Computed values

monoclinic C10H22N2O (C2/c, #15); r2SCAN+rVV10; unsigned quadrupole coupling constant (QCC) of N 4.68 MHz; N NQR frequency ν_NQR (highest line) 3.66 MHz
rhombohedral SnIn2CaBr6 (R3, #146); r2SCAN+rVV10; formation enthalpy -1.18 eV atom⁻¹
tetragonal CoLaB (P4/nmm, #129); r2SCAN+rVV10; 11 component of the elastic stiffness tensor in Voigt notation 195 GPa; 12 component of the elastic stiffness tensor in Voigt notation 54.2 GPa; 13 component of the elastic stiffness tensor in Voigt notation 28.7 GPa; 33 component of the elastic stiffness tensor in Voigt notation 73.1 GPa; 44 component of the elastic stiffness tensor in Voigt notation 22.9 GPa; 66 component of the elastic stiffness tensor in Voigt notation 96.1 GPa
tetragonal HfCuLi2O4 (I-4m2, #119); r2SCAN meta-GGA; E_coh with spin-orbit coupling 5.44 eV atom⁻¹
rhombohedral AcBaSbTe (R3m, #160); r2SCAN+rVV10; VBM-referenced center of mass of the occupied Te 5p partial DOS -2.19 eV
orthorhombic MoAg3Br8 (C222, #21); HSE06 hybrid DFT; calculated bandgap 0.00 eV
Ru2MoGa (P4/mmm), 99Ru Mössbauer spectrum; r2SCAN meta-GGA; Ru isomer shift relative to Ru metal -0.26 mm/s; signed quadrupole coupling constant (QCC) of Ru 0.14 mm/s; zz component of the Ru electric-field-gradient tensor in its principal axis system 1.81 ×10²¹ V/m²; asymmetry parameter η of the Ru EFG tensor 0.00
Ni2Cu2Zn (C2/m); r2SCAN meta-GGA; electronic density of states at the Fermi level N(E_F) 0.58 per eV per atom
monoclinic C2H4K2N8O2 (P2_1/c, #14); r2SCAN+rVV10; electron effective mass m* 13.00 m0
rhombohedral Ir3Zr4 (R-3m, #166); r2SCAN meta-GGA; number of electrons in occupied 4d states per Zr atom 3.0; DOS-weighted average of E − E_F over occupied Zr 4d states -3.07 eV; number of electrons in occupied 5d states per Ir atom 7.9; DOS-weighted average of E − E_F over occupied Ir 5d states -3.78 eV
rhombohedral PtPd4Ba8 (R-3m, #166); r2SCAN meta-GGA; volume 41.5 Å³/atom
trigonal IrCoAgO6 (P-31c, #163); r2SCAN+U; Ag 4d partial density of states at the Fermi level per eV per Ag atom 0.54; Co 3d partial density of states at the Fermi level per eV per Co atom 0.42; Ir 5d partial density of states at the Fermi level per eV per Ir atom 0.85; O 2p partial density of states at the Fermi level per eV per O atom 0.37
cubic Mg31CuO32 (Pm-3m, #221); r2SCAN meta-GGA; pressure derivative of the band gap -2.9 meV/GPa; calculated ∂E_g/∂(ln V) 0.48 eV; incompressibility K 167 GPa
monoclinic Ta2Ce2O7Cl2 (C2/m, #12); r2SCAN+U; formation enthalpy -3.37 eV atom⁻¹
tetragonal SrCsCl3; r2SCAN+rVV10; volume 34.6 Å³/atom
Ni3Al7 (Im-3m); r2SCAN meta-GGA; formation enthalpy -0.45 eV atom⁻¹
tetragonal AlPSe4 (P-42c, #112); r2SCAN+rVV10; shear modulus of elasticity 9.6 GPa; Young's modulus (Y) 24.8 GPa; Poisson's ratio 0.29; density 3.76 g/cm^3; incompressibility K 17.4 GPa; elastic anisotropy index Aᵁ 4.4
monoclinic MgSc3N (Cm, #8); r2SCAN meta-GGA; number of electrons in occupied 3d states per Sc atom 1.8; DOS-weighted average of E − E_F over occupied Sc 3d states -1.57 eV; number of electrons in occupied 2p states per N atom 4.2; DOS-weighted average of E − E_F over occupied N 2p states -4.29 eV
trigonal HfLiNaCl6 (P-31c, #163); r2SCAN+rVV10; mean Bader basin volume V_Bader of Na 9.3 Å^3; mean Bader basin volume V_Bader of Li 3.6 Å^3; mean Bader basin volume V_Bader of Hf 11.4 Å^3; mean Bader basin volume V_Bader of Cl 31.2 Å^3
tetragonal AgPd2Mg (P4/mmm, #123); r2SCAN meta-GGA; average interband contribution to Im(ε) in the 800–2500 nm range 12
Ti6Pd5Pt (Immm); r2SCAN meta-GGA; net magnetization 0.00 μ_B/atom
monoclinic La3B2N5 (P2_1/c, #14); r2SCAN meta-GGA; number of electrons in occupied 2p states per N atom 4.0; VBM-referenced center of mass of the occupied N 2p partial DOS -2.55 eV
WO(SO4)2 (P21/c); r2SCAN+rVV10; m_h* (DOS) 12 m0; effective density of states at the valence band edge at 300 K 1.1e+21 per cm³; VB1–VB2 splitting 0.00 eV
cubic Pd3TlO4 (Fm-3m, #225); GW (G₀W₀@r2SCAN); calculated bandgap 2.10 eV
Co4Ni5 (I4/mmm); r2SCAN meta-GGA; net magnetization 1.21 μ_B/atom
Sr(SH)Br (P63mc); HSE06 hybrid DFT; calculated E_g (direct) 5.11 eV; calculated E_gap with SO coupling 4.92 eV
trigonal PtLaSbO6 (P312, #149); r2SCAN meta-GGA; pressure derivative of the band gap 16.9 meV/GPa; calculated ∂E_g/∂(ln V) -2.45 eV; calculated direct-gap volume deformation potential a_V -2.39 eV; incompressibility K 145 GPa
rhombohedral Ga2NaKH8 (R-3m, #166); r2SCAN meta-GGA; m_e* in the ab plane 0.35 m0; c-axis electron effective mass 1.2 m0
Ra2AmB6O12 (R-3); HSE06 hybrid DFT; calculated E_g (direct) 1.24 eV
HfPd3In2 (Cmmm); r2SCAN meta-GGA; shortest Hf–Pd bond length 2.75 Å; shortest Pd–In bond length 2.81 Å
orthorhombic PdZnP2O7 (Imma, #74); r2SCAN shifted to the HSE06 gap; refractive index in the long-wavelength limit 1.89; high-frequency relative permittivity 3.59; real part of the complex refractive index at 589 nm 1.94; Δn(λ → ∞) 0.111; Δn at 589 nm 0.130; optical absorption edge at 1 μm⁻¹ (direct transitions only) 3.95 eV
Tl2TiSi3O9 (P63/m); r2SCAN meta-GGA; mean Bader basin volume V_Bader of Tl 27.2 Å^3; mean Bader basin volume V_Bader of Ti 6.8 Å^3; mean Bader basin volume V_Bader of Si 2.8 Å^3; mean Bader basin volume V_Bader of O 14.9 Å^3